Simulation summary

We ran r2SCAN+D4 on tellurantimony (diantimony tritelluride) (remark: the highest of several in any direction) and found that its longitudinal optical phonon frequency at the Γ point is 164 cm⁻¹. We ran B3LYP on chalcopyrite ZnGeP2 in I-42d (remark: the highest of several in any direction) and found that its longitudinal optical phonon frequency at the Γ point is 389 cm⁻¹. We ran HSE on α-manganomanganic oxide (remark: the highest of several in any direction) and found that its longitudinal optical phonon frequency at the Γ point is 724 cm⁻¹. When NaNO2 in Imm2 is calculated with r2SCAN+D3 (remark: the highest of several in any direction), the longitudinal optical phonon frequency at the Γ point is 1389 cm⁻¹. When lithium yttrium tetrafluoride (LiYF4) in I4_1/a is calculated with revPBE (remark: the highest of several in any direction), the longitudinal optical phonon frequency at the Γ point is 528 cm⁻¹. We ran PBE0 on geikielite (magnesium titanium trioxide) (remark: the highest of several in any direction) and found that its longitudinal optical phonon frequency at the Γ point is 834 cm⁻¹. We ran PBE0 on delafossite copper(I) gallium oxide (remark: the highest of several in any direction) and found that its longitudinal optical phonon frequency at the Γ point is 766 cm⁻¹. We ran r²SCAN on alpha-molybdic anhydride (remark: the highest of several in any direction) and found that its longitudinal optical phonon frequency at the Γ point is 1061 cm⁻¹. We ran RPBE on rock-salt europium monoselenide (remark: the same as its TO mode, since it is a metal in this method) and found that its longitudinal optical phonon frequency at the Γ point is 119 cm⁻¹. Experimentally, it has a zone-centre LO phonon of 189 cm⁻¹ (cubic, 2 K, IR measurement). When tetrapotassium hexaniobate (K4Nb6O17) in Pna2_1 is calculated with r²SCAN (remark: the highest of several in any direction), the longitudinal optical phonon frequency at the Γ point is 937 cm⁻¹. We ran B3LYP on spinel zinc gallium oxide in Fd-3m (remark: the highest of several) and found that its longitudinal optical phonon frequency at the Γ point is 659 cm⁻¹. When Li2ZrF6 in P-31m is calculated with r2SCAN+D3 (remark: the highest of several in any direction), the longitudinal optical phonon frequency at the Γ point is 642 cm⁻¹. We ran r²SCAN on potassium triniobate (KNb3O8) in Cmcm (remark: the highest of several in any direction) and found that its longitudinal optical phonon frequency at the Γ point is 1000 cm⁻¹. We ran r2SCAN+D3 on zinc tungsten oxide (ZnWO4) in P2/c (remark: the highest of several in any direction) and found that its longitudinal optical phonon frequency at the Γ point is 901 cm⁻¹. We ran HSE on potassium lead chloride (KPb2Cl5) in P2_1/c (remark: it relaxed far from the starting structure; the highest of several in any direction) and found that its longitudinal optical phonon frequency at the Γ point is 227 cm⁻¹. When K3GdF6 in P2_1/c is calculated with LDA (remark: the highest of several in any direction), the longitudinal optical phonon frequency at the Γ point is 457 cm⁻¹.